HfRuPdGa [I-4m2], (100) surface, 8.4 Å film by DFT-PBEsol -> surface formation energy 2.12 J m⁻²
Sc₃Ag₃Te₂Se₄ [C2/m] by PET-MAD-S 1.6+D3(BJ) (machine-learned potential) -> polycrystalline shear modulus in the Voigt-Reuss-Hill approximation 22.57 GPa, aggregate Young's modulus Y (VRH) 60.72 GPa, Γ-point frequency of the computational cell's topmost phonon branch 259.5 cm^-1, ΔE_mix vs. P3̄m1 ScAgTe₂ and P3̄m1 ScAgSe₂ 4.764 meV atom⁻¹, Poisson's ratio (Voigt–Reuss–Hill average) 0.345, longitudinal sound velocity v_l (polycrystalline) 3.916 km s⁻¹
lanthanum aluminum indium selenide (La₄Al₃InSe₈) [Cm] by DFT-r2SCAN -> E_f -1.58 eV atom⁻¹
Nb6VPt [I4/mmm] by DFT-r2SCAN -> lattice parameter a 4.596 Å, length of lattice vector c 12.92 Å, D_calc 9.775 g/cm³, average nearest-neighbor distance 2.787 Å, min. internuclear distance 2.783 Å
Ru-Co-Cu-Al compound RuCoCuAl [F4̄3m], Ag dopant on a Ru site, substituted fraction x = 1/8 by DFT-PBEsol -> density of electronic states g(E) within roughly 0.4 eV on either side of the Fermi level 1.072 states/eV per atom, spin polarization ratio near the Fermi energy -37.11 %, total spin magnetic moment of the cell 10.81 μ_B, maximum local spin moment 1.007 μ_B
Y-Pt-Ga compound YPt₆Ga [P4/mmm], neutral Pt-site vacancy (next to 2 Ga, 8 Pt and 2 Y), supercell size: 32 atoms by OFR2 -> density of electronic states g(E) within roughly 0.4 eV on either side of the Fermi level 0.573 states/eV per atom
Pt-Au compound Pt₃Au₂ [P3̄m1], neutral Au-site vacancy, supercell size: 35 atoms by OFR2 -> density of electronic states g(E) within roughly 0.4 eV on either side of the Fermi level 0.988 states/eV per atom
rubidium lithium palladium fluoride (RbLiPdF₆) [P312] by BEEF-vdW (remark: doubtful: it includes the strain energy of another functional's geometry) -> E_f -2.18 eV atom⁻¹
hafnium zirconium tantalum nitride (Hf₃Zr₂TaN₆) [P3m1], neutral Hf-on-Zr antisite (site 2 of 2), supercell size: 48 atoms by DFT-r2SCAN -> density of electronic states g(E) within roughly 0.4 eV on either side of the Fermi level 0.266 states/eV per atom
indium chromium oxide (InCrO₃) [Pnma], (001)-oriented surface, 10.3 Å thick film by DFT-r2SCAN (remark: not the ground state) -> surface formation energy 1.71 J m⁻²
scandium indium gallium nitride (Sc₂In₃GaN₆) [C2/m] by r²SCAN+SOC (remark: doubtful: it includes the strain energy of another functional's geometry) -> E_f -0.65 eV atom⁻¹
Sr4IrAu [P4/mmm], (101) surface, 12.7 Å film by DFT-r2SCAN -> density of electronic states g(E) within roughly 0.2 eV on either side of the Fermi level 0.458 states/eV per atom
K2CoF2Br2 [C2/m], Cl substituting for Br, 12.5% Cl by r²SCAN0 -> calculated maximum bandgap in the neighbourhood of the Fermi energy 6.144 eV, calculated highest occupied to lowest unoccupied eigenvalue gap 6.144 eV, total spin magnetic moment of the cell 12 μ_B, maximum local spin moment 2.767 μ_B
NaZr₂AsTe₂ [R3̄m] by DFT-r2SCAN -> E_f -1.24 eV atom⁻¹
CsTl2NbTe4 [I-42m], (100) surface, 12.3 Å film by optB88-vdW -> E_vac − E_CBM 4.05 eV
Pt5NiCu4 [P4/mmm] by DFT-PBEsol -> bulk modulus K 231 GPa
barium magnesium arsenide (BaMg₂As₂) [I4/mmm], (100)-oriented surface, 12.9 Å thick film by DFT-HSE06 -> E_vac − E_CBM 3.18 eV
V-Pt compound V₂Pt₃ [I4/mmm], neutral interstitial B atom, 25-atom simulation cell, Pt-rich chemical potentials by r²SCAN+SOC (remark: doubtful: it includes the strain energy of another functional's geometry) -> E_f 1.02 eV
Ti-Cu-Al compound TiCuAl [I4mm], Ag dopant on a Cu site, substituted fraction x = 1/9 by SevenNet-l3i5 (machine-learned potential) -> substitutional energy 0.61 eV
scandium ruthenium lead oxide (ScRuPb₂O₆) [P2₁/c] by DFT-PBEsol (remark: not the ground state) -> lattice parameter a 5.665 Å, unit-cell edge length b 5.624 Å, length of lattice vector c 9.728 Å
Ta-Ru compound Ta₈Ru [I4/mmm], (110)-oriented surface, 13.8 Å thick film by DFT-r2SCAN -> work function 4.88 eV
lanthanum rhodium silicide (LaRhSi₂) [Cmcm], (001)-oriented surface, 8.4 Å thick film by DFT-HSE06 -> calculated E_gap 0.00 eV [measured: bulk LaRhSi2 (oC16 (CeNiSi2 type), Cmcm): band gap = 0 eV (a metal, no gap)]
epsilon-MoO₃, Zr dopant on a Mo site, substituted fraction x = 1/8 by r²SCAN+rVV10 -> substitutional energy 0.29 eV
Au3SnSb2 [Fmmm] by DFT-HSE06 -> calculated E_gap 0.00 eV